DFT results

| compound | symmetry | system | theory | remark | quadrupole coupling constant eQV_zz/h for titanium-47 [MHz] | nuclear quadrupole coupling asymmetry η |
|---|---|---|---|---|---|---|
| rutile TiO<sub>2</sub> | No. 136 | substitutional Pd on the Ti site, charge -1, spin 1/2, about D2h symmetry, nucleus: Ti with 6 O at 1.87 to 2.00 Å, 3.58 Å from the atom with the most spin, mean of 4 alike | HSE06 | not checked against measurements | -28.5 | 0.31 |